Computed values

1. ZrTiAg (P4/nmm), (101) surface, 9.7 Å film: r2SCAN meta-GGA ⟨dNN⟩ 2.820 angstrom, film thickness (nucleus to nucleus) 8.679 angstrom, smallest interatomic separation 2.698 angstrom
2. trigonal Sr-Mg-Au-Ga compound SrMgAu2Ga2 (P-3m1): r2SCAN+SOC (remark: doubtful) density of states within about 0.4 eV of the Fermi energy 0.361 states/eV per atom